DFT results

Crystal & Symmetry & Method & Mean interband ε2 from 800 to 2500 nm \\
\hline
Ga10Nd3Ni & Pmmm & r2SCAN meta-GGA & 31 \\
La4SrTe5 & I4/mmm & r2SCAN+rVV10 & 5.0 \\